Simulation summary

Crystal	Case	Functional	Remark	Isotropic ⁴⁷Ti hyperfine coupling a [MHz]
rutile (TiO<sub>2</sub>)	tungsten atom occupying a titanium lattice site, charge 0, spin 1, about Cs symmetry, nucleus: Ti with 6 O at 1.99 to 2.06 Å, with the most spin	DD-PBE0 on HSE06 geometries	hardly checked against measurements for such a metal; much of the isotropic part may be the PAW potential's error; the orbital term is left out, and may be large	12.1